DFT results

formula, space group, system, theory, remark, specific surface energy [J m-2]
Hf3O, P6322, "(11-20) surface, 5.5 Å film", r2SCAN, -, 2.45
RhRuZrHf(110), "F-43m, No. 216", 9.1 Å thin film, r2SCAN, -, 1.79
CuIrMg4(110), "P4/mmm, No. 123", 9.1 Å thin film, vdW-DF, doubtful: it includes the strain energy of another functional's geometry, 1.24
AlZn3Zr4(110), "P4/mmm, No. 123", 10.8 Å thin film, optPBE-vdW, doubtful: it includes the strain energy of another functional's geometry, 1.66
In3B2PAs4(010), "Imm2, No. 44", 7.6 Å thin film, PET-OMat-S (machine-learned potential), -, 0.39
Bi2Ti(010), "Fddd, No. 70", 5.1 Å thin film, PET-OMat-S (machine-learned potential), -, 0.62
ZrHf2N2(11-20), "R3m, No. 160", 8.0 Å thin film, r2SCAN, -, 2.39
AlGaNAs(100), "Pmn2_1, No. 31", 8.7 Å thin film, PET-MAD-S 1.6 (machine-learned potential), -, 0.68
BiInSe2(10-10), "R-3m, No. 166", 11.0 Å thin film, PBEsol, -, 0.42
double perovskite NiMnIn2O6(010), -, 5.3 Å thin film, SevenNet-0 (machine-learned potential), -, 0.99
RbSnCl2I, P21/m, "(001) surface, 8.2 Å film", PBEsol, -, 0.06
CuAg9(110), "P4/m, No. 83", 9.0 Å thin film, PBEsol, -, 1.27